Calculated properties

r2SCAN+rVV10 shifted to the HSE06 gap gives YAuSnTe₃ [P2₁/m] a refractive index at 589 nm in a direction 35° from the a axis of 4.59, a b-axis refractive index at 589 nm of 5.38 and an index of refraction at 589 nm for light polarized 18° from the c-axis of 5.51. r2SCAN+rVV10 predicts that BaSrS₂ [P4/nmm] has a calculated bandgap of 2.57 eV. r²SCAN gives Ti₄CrTc₅ [P4/mmm] an average QTAIM atomic volume of Ti of 9.4 Å^3, an average QTAIM atomic volume of Cr of 10.6 Å^3 and an average QTAIM atomic volume of Tc of 19.1 Å^3. HSE predicts that Li₄CrNbO₆ [C2] has a calculated smallest direct band-gap energy E_g,dir of 4.29 eV.